Calculated properties

| formula | symmetry | case | theory | remark | result |
|---|---|---|---|---|---|
| GaAg2Ca3 | P4/mmm | Ca-site La (next to 8 Ag), x_La = 3.7% | r2SCAN+SOC | - | density of states within about 0.4 eV of the Fermi energy 0.588 states/eV per atom |
| GaPdCoTi | I-4m2 | Ga-site Ge, 1 out of 8 | DFT-r2SCAN | - | lattice constant a 3.893 Å; unit-cell parameter c 7.092 Å; average distance from the dopant site to its 12 nearest neighbors 2.674 Å; change in cell volume per atom 0.085 % |
| HfSbS4 | - | 2D slab | DFT-r2SCAN | - | density of states within about 0.4 eV of the Fermi energy 0.251 states/eV per atom |
| TaNb2W8 | C2/m | (001) surface, 6.9 Å film | N12 | - | density of states within about 0.2 eV of the Fermi energy 0.933 states/eV per atom |
| In2S2Se(001) slab | C2/c | 8.9 Å thick film | TM | - | IP 6.42 eV |
| Ti8C5 | R-3m | Ti-site Zr (4-fold site), x_Zr = 3.12% | DFT-r2SCAN | - | density of states within about 0.4 eV of the Fermi energy 0.473 states/eV per atom |
| Co2PtNi2 | - | (110) film, about 7 Å thick (on the ordered crystal's own axes), with Al for the outermost Pt | DFT-r2SCAN | - | net magnetization 1.02 Bohr magnetons per atom |
| Fe11Si5 | Pm-3m | Li substituting for Si (site 2 of 3), 1 in 10 | DFT-r2SCAN | doubtful: the cells may be in different spin or electronic states, so their differences needn't come from the stated change | spin polarization near the Fermi level -36.61 %; net spin magnetic moment per cell 44.73 Bohr magnetons |
| In2CdGeAs4 | I-42m | - | PBEsol+D3(BJ) | doubtful: the k-points may have missed a band edge, or a crossing of bands | calculated ε(lowest unoccupied) − ε(highest occupied) 0.112 eV |
| alpha-gallium monotelluride | - | Te-site In (site 3 of 3), 1 out of 18 | HSE06+D3(BJ) | - | calculated ε(lowest unoccupied) − ε(highest occupied) 0.000 eV |
| ScAsTe | Pnma | (010) surface, 9.7 Å film | DFT-PBEsol | - | specific surface energy 1.08 J m-2 |
| Fr3TeSe | P3 | neutral Fr vacancy defect (site 2 of 2), 30 atoms/cell | DFT-HSE06 | - | calculated largest energy gap near the Fermi level 1.544 eV; largest atomic spin magnetic moment 0.176 Bohr magnetons |